{"compound": "thallium vanadium fluoride Tl2VF6", "space_group": "Fm-3m, no. 225", "system": "under uniaxial strain of +1.6% in the [111] direction, other dimensions fixed", "method": "PBEsol", "net spin moment [μ_B/atom]": 0.11}
{"compound": "vanadium tantalum oxide VTaO4", "space_group": "I41md, no. 109", "method": "PBEsol", "net spin moment [μ_B/atom]": 0.33}
{"compound": "TaTi2MoP4", "space_group": "Pmm2", "method": "HSE06", "net spin moment [μ_B/atom]": 0.13}
{"compound": "MnCo2Zn4", "space_group": "R-3m", "method": "HSE06", "net spin moment [μ_B/atom]": 1.10}
{"compound": "NiRe2O8", "space_group": "P-3m1", "system": "+1% biaxial strain in the (0001) plane", "method": "LDA+U", "net spin moment [μ_B/atom]": 0.18}
{"compound": "Y2Mn2FeCoGe4", "space_group": "C222, no. 21", "method": "PBEsol", "net spin moment [μ_B/atom]": 0.54}
{"compound": "Sc2TiCu3", "space_group": "Cmmm", "method": "rev-vdW-DF2", "net spin moment [μ_B/atom]": 0.16}
{"compound": "TiNbMoCo intermetallic", "space_group": "F-43m, no. 216", "method": "PBEsol", "net spin moment [μ_B/atom]": 0.04}
{"compound": "CsCl-type cobalt monosilicide", "system": "(001) plane strained biaxially by -2.25%, remaining dimensions unchanged", "method": "rSCAN", "net spin moment [μ_B/atom]": 0.40}
{"compound": "copper metavanadate", "space_group": "P-1, no. 2", "system": "under uniaxial strain of +1% in the [001] direction, other dimensions fixed", "method": "HSEsol", "net spin moment [μ_B/atom]": 0.11}
{"compound": "nickel silver nitride Ni3AgN", "space_group": "Pm-3m, no. 221", "method": "TM", "net spin moment [μ_B/atom]": 0.15}
{"compound": "PtNi5 intermetallic", "space_group": "P4/mmm, no. 123", "system": "lattice fixed to that of CoNi5", "method": "PBEsol", "net spin moment [μ_B/atom]": 0.55}
{"compound": "hafnium vanadium sulfide HfVS4", "space_group": "P2/m, no. 10", "method": "vdW-DF-C09", "net spin moment [μ_B/atom]": 0.17}
{"compound": "Heusler Co2MnGa", "space_group": "Fm-3m, no. 225", "system": "+2% (111) biaxial strain", "method": "HSE06", "net spin moment [μ_B/atom]": 1.89, "measured": "unstrained Co2MnGa (L21, Fm-3m): saturation moment per atom 1.01 μB (spontaneous magnetisation at 4.2 or 5 K)"}
{"compound": "Co2RuSn intermetallic", "space_group": "Fm-3m, no. 225", "method": "HSE12s", "net spin moment [μ_B/atom]": 1.54}
{"compound": "RhNi2Co3", "space_group": "P4/mmm", "method": "r2SCAN", "net spin moment [μ_B/atom]": 1.36}
{"compound": "titanium chromium tin oxide TiCrSn2O8", "space_group": "Immm, no. 71", "method": "SOGGA", "net spin moment [μ_B/atom]": 0.17}
{"compound": "neodymium strontium nitride Nd3SrN", "space_group": "Pm-3m, no. 221", "method": "HISS", "net spin moment [μ_B/atom]": 2.37}
{"compound": "Ni4SnSiO8", "space_group": "F-43m, no. 216", "method": "PBEsol+SOC", "net spin moment [μ_B/atom]": 0.57}
{"compound": "D03-ordered triiron aluminide", "method": "SCAN", "net spin moment [μ_B/atom]": 1.86, "measured": "saturation moment per atom 1.3 μB"}
{"compound": "MnRh intermetallic", "space_group": "Pm-3m, no. 221", "method": "r2SCAN", "net spin moment [μ_B/atom]": 2.07}
{"compound": "FeMn3Al4 intermetallic", "space_group": "P4/mmm, no. 123", "method": "SCAN", "net spin moment [μ_B/atom]": 1.01}
{"compound": "Co4Pt intermetallic", "space_group": "Immm, no. 71", "method": "WC", "net spin moment [μ_B/atom]": 1.43}
{"compound": "iron platinum nickel nitride FePtNi2N", "space_group": "P4/mmm, no. 123", "method": "PBEsol", "remark": "not the ground state", "net spin moment [μ_B/atom]": 0.00}
{"compound": "Pt8NiPd intermetallic", "space_group": "P4/m, no. 83", "system": "-1.6% (001) biaxial strain", "method": "HSE06", "net spin moment [μ_B/atom]": 0.53}
{"compound": "copper metasilicate", "space_group": "Pmma, no. 51", "system": "(001) plane strained biaxially by +1%, remaining dimensions unchanged", "method": "HSE06+D3(BJ)", "remark": "not the ground state", "net spin moment [μ_B/atom]": 0.20}
{"compound": "nickel metasilicate", "space_group": "R-3, no. 148", "system": "lattice fixed to that of NiGeO3", "method": "BLYP", "net spin moment [μ_B/atom]": 0.40}
{"compound": "Fe2Co2NiPt3", "space_group": "Fmmm", "method": "r2SCAN", "net spin moment [μ_B/atom]": 1.50}
{"compound": "chromium silver telluride CrAgTe4", "space_group": "P2/m, no. 10", "method": "optPBE-vdW", "remark": "not the ground state", "net spin moment [μ_B/atom]": 0.45}
{"compound": "VPSe", "space_group": "Immm, no. 71", "system": "lattice fixed to that of NbPSe", "method": "r2SCAN", "net spin moment [μ_B/atom]": 0.28}
{"compound": "TaCo2In", "space_group": "Fm-3m", "system": "on the lattice of TaRu2In", "method": "r2SCAN", "net spin moment [μ_B/atom]": 0.50}
{"compound": "MoCoRh5In intermetallic", "space_group": "Pmmm, no. 47", "method": "r2SCAN", "net spin moment [μ_B/atom]": 0.27}